Crystal	System	Functional	Remark	Log10 of the rate constant of crossing the barrier in s⁻¹ (400 °C)	Log10 of the rate constant of crossing the barrier in s⁻¹ (600 °C)	Log10 of the rate constant of crossing the barrier in s⁻¹ (800 °C)	Log10 of the rate constant of crossing the barrier in s⁻¹ (1000 °C)
Si(001)-2×1, otherwise covered with H, at −1.5% in-plane strain	reaction Cl* + H* → HCl(g) (recombinative desorption) with one atom from each of two neighbouring top atoms that aren't dimerised (SiH-Cl and SiH-H), surface cell area 2.29 nm²	transition-state theory on ωB97M-V//r2SCAN+rVV10 with a CCSD(T) cluster correction	r2SCAN+rVV10 missed its lab check on barriers; a lower path may exist	-4.1	-0.2	2.3	4.0